Computed values

Calculations on NbOsSb [F-43m] with HSE12 (remark: without LO-TO splitting) yield a highest Γ-point phonon frequency of 208 cm-1.

Calculations on Ta4NiIr7 [C2/m] with DFT (PBEsol) yield a N(E) within ~0.4 eV of E$_{F}$ of 0.582 states/eV per atom, a polycrystalline shear modulus in the Voigt-Reuss-Hill approximation of 144.1 GPa, a VRH-averaged elastic modulus E of 375.6 GPa, a highest Gamma-point phonon wavenumber of the calculated cell of 208.5 cm-1, a mixing energy relative to TaIr$_{2}$ and TaNi$_{2}$ in the Cmmm structure of -6.023 meV/atom and a ν$_{H}$ of 0.303.

With DFT (r2SCAN), we obtain for BeZn$_{4}$SeTe$_{4}$ [Imm2] a mass per unit volume of 5.471 g/cm³, an average nearest-neighbor distance of 2.512 Å, a cell length a of 4.191 Å, a unit-cell edge length b of 21.09 Å, a c-axis lattice parameter of 5.906 Å and a mean distance between the beryllium site and the 4 closest atoms of 2.430 Å.

With rMS-RPBEl, we obtain for Y2MnFe3Al4C2 [Fmmm] a N(E) within ~0.4 eV of E$_{F}$ of 0.542 states/eV per atom.

With WC, we obtain for MnPtCu2 [I4/mmm] a N(E) within ~0.2 eV of E$_{F}$ of 0.422 states/eV per atom, an average v$_{F}$ of 5.829 10⁵ m/s, a spin polarization P close to the Fermi level of -14.82 % and a max. atomic spin moment m$_{s}$ of 3.676 μ_B.

Calculations on Lu$_{2}$AlInO$_{6}$ [P2$_{1}$/c] with DFT (PBEsol) yield a mean atomic volume of 11 Å³ per atom.

Calculations on InGaSb$_{2}$ [P4/nmm] with hybrid DFT (HSE06) yield a calculated VBM–CBM gap of 0.0 eV. Measurements on Ga0.5In0.5Sb (alloy, F-43m) find a band gap of 0.34 eV.

Calculations on Cs$_{3}$Rb$_{3}$Au$_{2}$Br$_{4}$ [C2/m] with DFT (PBEsol) yield a conduction-band effective mass of 0.63 m₀.